Compound, Space group, Method, Result
strontium silver aluminum selenide SrAg2AlSe4, I222, PET-OMAD-S (machine-learned potential), Hill-averaged shear modulus GH 15.95 GPa; modulus of elasticity (Hill average) 43.16 GPa; Poisson's ratio νH in the Hill approximation 0.353; vL (polycrystal) 3.526 km/s; polycrystalline shear wave velocity 1.682 km/s; θD from the mean sound velocity 195.8 K
zirconium tin oxide Zr3SnO8, P-43m, PBEsol, Hill-averaged shear modulus GH 54.50 GPa; modulus of elasticity (Hill average) 151.3 GPa; single-crystal elastic constant C11 377.6 GPa; single-crystal elastic constant C12 149.1 GPa; single-crystal elastic constant C44 31.53 GPa; Poisson's ratio νH in the Hill approximation 0.388
Sc-Au-Al-Zn compound Sc3Au2Al3Zn, Cm, MACE-MPA-0 (machine-learned potential), Hill-averaged shear modulus GH 49.55 GPa; modulus of elasticity (Hill average) 124.5 GPa; frequency of the highest optical mode at Γ in the computed cell 325.0 cm⁻¹; Poisson's ratio νH in the Hill approximation 0.256; vL (polycrystal) 4.721 km/s; polycrystalline shear wave velocity 2.704 km/s
AlIn2GaN4, I-4, GFN1-xTB (tight binding), Hill-averaged shear modulus GH 38.62 GPa; modulus of elasticity (Hill average) 100.9 GPa; Poisson's ratio νH in the Hill approximation 0.307; Vickers hardness HV from an empirical formula 5.832 GPa; vL (polycrystal) 5.058 km/s; polycrystalline shear wave velocity 2.671 km/s
GaAl2N2P, P3m1, MACE-MPA-0 (machine-learned potential), Hill-averaged shear modulus GH 46.84 GPa; modulus of elasticity (Hill average) 125.2 GPa; single-crystal elastic constant C11 198.0 GPa; single-crystal elastic constant C12 77.19 GPa; single-crystal elastic constant C13 90.51 GPa; single-crystal elastic constant C33 250.4 GPa
Mn3CrCo4Ge4, C2/m, PET-OMat-S (machine-learned potential), Hill-averaged shear modulus GH 60.84 GPa; modulus of elasticity (Hill average) 160.5 GPa; frequency of the highest optical mode at Γ in the computed cell 297.9 cm⁻¹; mixing energy relative to MnCoGe and CrCoGe in the P63/mmc structure 0.005 meV per atom; Poisson's ratio νH in the Hill approximation 0.319; vL (polycrystal) 5.238 km/s
Sn3TeSe3, P21/m, MACE-MPA-0 (machine-learned potential), Hill-averaged shear modulus GH 13.17 GPa; modulus of elasticity (Hill average) 34.23 GPa; Poisson's ratio νH in the Hill approximation 0.299; vL (polycrystal) 2.869 km/s; polycrystalline shear wave velocity 1.535 km/s; θD from the mean sound velocity 163.2 K
Lu2SeS, P4/mmm, PET-MAD-S 1.6 (machine-learned potential), Hill-averaged shear modulus GH 43.16 GPa; modulus of elasticity (Hill average) 112.4 GPa; mixing energy relative to LuS and LuSe in the Fm-3m structure 31.95 meV per atom; Poisson's ratio νH in the Hill approximation 0.302
Ga4Al3P3As4, R3m, PET-OMat-S (machine-learned potential), Hill-averaged shear modulus GH 42.29 GPa; modulus of elasticity (Hill average) 105.2 GPa; single-crystal elastic constant C11 131.8 GPa; single-crystal elastic constant C12 40.21 GPa; single-crystal elastic constant C13 32.33 GPa; single-crystal elastic constant C33 141.4 GPa
Al2Ga4NP3As2, Pm, PET-MAD-S 1.6 (machine-learned potential), Hill-averaged shear modulus GH 47.11 GPa; modulus of elasticity (Hill average) 118.8 GPa; frequency of the highest optical mode at Γ in the computed cell 639.4 cm⁻¹; mixing energy relative to Ga6NP3As2 and Al6NP3As2 in the Pm structure 0.927 meV per atom; Poisson's ratio νH in the Hill approximation 0.261; Vickers hardness HV from an empirical formula 7.114 GPa
platinum nickel germanide PtNi2Ge4, R-3m, PET-OMat-S (machine-learned potential), Hill-averaged shear modulus GH 49.27 GPa; modulus of elasticity (Hill average) 130.6 GPa; single-crystal elastic constant C11 176.3 GPa; single-crystal elastic constant C12 114.5 GPa; single-crystal elastic constant C13 70.71 GPa; single-crystal elastic constant C33 255.9 GPa
Cd2SePo, I-42d, PBEsol, Hill-averaged shear modulus GH 12.70 GPa; modulus of elasticity (Hill average) 34.70 GPa; single-crystal elastic constant C11 53.67 GPa; single-crystal elastic constant C12 37.91 GPa; single-crystal elastic constant C13 38.10 GPa; single-crystal elastic constant C33 52.79 GPa
InGaS2Se, Cm, PBEsol, Hill-averaged shear modulus GH 15.08 GPa; modulus of elasticity (Hill average) 38.48 GPa; Poisson's ratio νH in the Hill approximation 0.276; vL (polycrystal) 3.300 km/s; polycrystalline shear wave velocity 1.835 km/s
Hf3ZrSe5Te3, Cm, rVV10, Hill-averaged shear modulus GH 19.66 GPa; modulus of elasticity (Hill average) 48.43 GPa; Poisson's ratio νH in the Hill approximation 0.232
ZnAlGaSe2S2, P222, SevenNet-l3i5 (machine-learned potential), Hill-averaged shear modulus GH 25.10 GPa; modulus of elasticity (Hill average) 63.79 GPa; mixing energy relative to ZnGa2Se2S2 and ZnAl2Se2S2 in the P-42m structure -0.180 meV per atom; Poisson's ratio νH in the Hill approximation 0.271; vL (polycrystal) 4.487 km/s; polycrystalline shear wave velocity 2.515 km/s
Hg3STe2, Imm2, Stillinger-Weber (force field), Hill-averaged shear modulus GH 15.93 GPa; modulus of elasticity (Hill average) 43.07 GPa; Poisson's ratio νH in the Hill approximation 0.352; vL (polycrystal) 2.940 km/s; polycrystalline shear wave velocity 1.406 km/s; θD from the mean sound velocity 150.6 K
Ni-Rh-Ag-Cu compound Ni3RhAg2Cu6, I4mm, SevenNet-0 (machine-learned potential), Hill-averaged shear modulus GH 37.57 GPa; modulus of elasticity (Hill average) 104.0 GPa; frequency of the highest optical mode at Γ in the computed cell 255.1 cm⁻¹; mixing energy relative to Rh2AgCu3 and Ni2AgCu3 in the P4/mmm structure -5.656 meV per atom; Poisson's ratio νH in the Hill approximation 0.384; vL (polycrystal) 4.604 km/s
Ta3Cr, P4/mmm, MACE-MPA-0 (machine-learned potential), Hill-averaged shear modulus GH 66.65 GPa; modulus of elasticity (Hill average) 182.3 GPa; single-crystal elastic constant C11 355.6 GPa; single-crystal elastic constant C12 184.0 GPa; single-crystal elastic constant C13 173.2 GPa; single-crystal elastic constant C33 304.6 GPa
CdCuSi2P4, I-4, PET-OMAD-S (machine-learned potential), Hill-averaged shear modulus GH 29.38 GPa; modulus of elasticity (Hill average) 79.39 GPa; frequency of the highest optical mode at Γ in the computed cell 472.1 cm⁻¹; mixing energy relative to CuSiP2 and CdSiP2 in the I-42d structure 27.25 meV per atom; Poisson's ratio νH in the Hill approximation 0.351; vL (polycrystal) 5.751 km/s
Rb4O8ICl3, Imm2, MACE-MPA-0 (machine-learned potential), Hill-averaged shear modulus GH 8.66 GPa; modulus of elasticity (Hill average) 22.20 GPa; frequency of the highest optical mode at Γ in the computed cell 791.0 cm⁻¹; mixing energy relative to RbO2Cl and RbO2I in the Cmcm structure 17.04 meV per atom; Poisson's ratio νH in the Hill approximation 0.282; vL (polycrystal) 2.955 km/s
manganese iron boride Mn3FeB4, Pm, MACE-MPA-0 (machine-learned potential), Hill-averaged shear modulus GH 186.6 GPa; modulus of elasticity (Hill average) 436.1 GPa; Poisson's ratio νH in the Hill approximation 0.169; vL (polycrystal) 8.211 km/s; polycrystalline shear wave velocity 5.184 km/s; θD from the mean sound velocity 853.2 K
Cu3Pd3In2SnSb, Pm, MACE-MPA-0 (machine-learned potential), Hill-averaged shear modulus GH 21.80 GPa; modulus of elasticity (Hill average) 60.39 GPa; frequency of the highest optical mode at Γ in the computed cell 210.5 cm⁻¹; Poisson's ratio νH in the Hill approximation 0.385; vL (polycrystal) 3.643 km/s; polycrystalline shear wave velocity 1.575 km/s
NbVCrCo, I4/mmm, PET-OMat-S (machine-learned potential), Hill-averaged shear modulus GH 57.10 GPa; modulus of elasticity (Hill average) 155.8 GPa; frequency of the highest optical mode at Γ in the computed cell 296.5 cm⁻¹; mixing energy relative to V2CrCo and Nb2CrCo in the P4/mmm structure 41.63 meV per atom; Poisson's ratio νH in the Hill approximation 0.364; vL (polycrystal) 5.835 km/s
In3GaPSb3, R3m, MACE-MPA-0 (machine-learned potential), Hill-averaged shear modulus GH 20.12 GPa; modulus of elasticity (Hill average) 52.75 GPa; single-crystal elastic constant C11 79.94 GPa; single-crystal elastic constant C12 32.99 GPa; single-crystal elastic constant C13 26.97 GPa; single-crystal elastic constant C33 85.07 GPa